Calculated properties

Task: estimate the r2SCAN+rVV10 result for MgVI4 (R-3m).
Answer: hole effective mass (harmonic mean over directions) 3.814 m₀ and max. atomic spin moment m_s 2.821 μB

Q: What does PBEsol+D3(BJ) give for CaMgGe (F-43m)?
A: The hole effective mass (harmonic mean over directions) is 0.903 m₀.

Task: estimate the r2SCAN result for BaCaS4 (P2/c).
Answer: hole effective mass (harmonic mean over directions) 0.715 m₀ and maximum phonon frequency at Γ (simulation cell) 470.7 cm^-1

Task: estimate the r2SCAN+rVV10 result for Rb4SSe (R-3m) (remark: doubtful).
Answer: hole effective mass (harmonic mean over directions) 2.814 m₀

Task: estimate the TASK result for SrMgSe2 (R3m).
Answer: hole effective mass (harmonic mean over directions) 0.512 m₀

Task: estimate the r2SCAN result for Ge3SnO6 (R-3) (remark: doubtful).
Answer: hole effective mass (harmonic mean over directions) 1.332 m₀, Voigt–Reuss–Hill shear modulus 84.69 GPa, VRH Young's modulus 209.7 GPa, single-crystal elastic constant C11 285.8 GPa and single-crystal elastic constant C12 101.4 GPa

Task: estimate the TASK result for Cd3BeS3Te (R3m) (remark: doubtful).
Answer: hole effective mass (harmonic mean over directions) 0.601 m₀

Q: What does PBEsol give for Sr3W2O9 (R-3m) (remark: doubtful)?
A: The hole effective mass (harmonic mean over directions) is 1.426 m₀.

Task: estimate the r2SCAN-L result for SnHfO3 (R3m).
Answer: hole effective mass (harmonic mean over directions) 0.960 m₀

Task: estimate the r2SCAN result for RbKAuP (Ama2).
Answer: hole effective mass (harmonic mean over directions) 1.726 m₀

Q: What does AM05 give for Rb2H2S (C2/c) (remark: doubtful)?
A: The hole effective mass (harmonic mean over directions) is 3.123 m₀.

Q: What does MGGAC give for MgHgSn2P4 (I-4)?
A: The hole effective mass (harmonic mean over directions) is 0.368 m₀.

Q: What does r2SCAN give for HfPtS3Te (P3m1)?
A: The hole effective mass (harmonic mean over directions) is 1.530 m₀.

Q: What does MGGAC give for Rb2LiAlF6 (P-3m1) (remark: doubtful)?
A: The hole effective mass (harmonic mean over directions) is 7.599 m₀.

Q: What does PBEsol give for HfSi2C3 (P3m1) (remark: doubtful)?
A: The hole effective mass (harmonic mean over directions) is 2.052 m₀.

Task: estimate the PBEsol result for LiK2AgO2 (I4/mmm).
Answer: hole effective mass (harmonic mean over directions) 1.927 m₀, Voigt–Reuss–Hill shear modulus 20.91 GPa, VRH Young's modulus 53.10 GPa, single-crystal elastic constant C11 61.97 GPa and single-crystal elastic constant C12 13.09 GPa

Q: What does r2SCAN give for Pb4CdSTe4 (R3m)?
A: The hole effective mass (harmonic mean over directions) is 0.247 m₀.

Q: What does rVV10 give for H2InI2Br3 (P1) (remark: doubtful)?
A: The hole effective mass (harmonic mean over directions) is 0.914 m₀.

Q: What does LDA give for SbInSe3 (R3c)?
A: The hole effective mass (harmonic mean over directions) is 0.529 m₀.

Task: estimate the mBEEF result for CsRbThSrS4 (P2/m) (remark: doubtful).
Answer: hole effective mass (harmonic mean over directions) 1.429 m₀

Task: estimate the MS0 result for Pb2HfTiO6 (Imm2).
Answer: hole effective mass (harmonic mean over directions) 1.216 m₀

Task: estimate the LDA result for Li2BeSiTe4 (I-4).
Answer: hole effective mass (harmonic mean over directions) 0.355 m₀

Q: What does SOGGA give for Na2CdCl2Br2 (I4/mmm)?
A: The hole effective mass (harmonic mean over directions) is 1.461 m₀.

Task: estimate the mBEEF result for C2I4S2 (P21/c).
Answer: hole effective mass (harmonic mean over directions) 0.794 m₀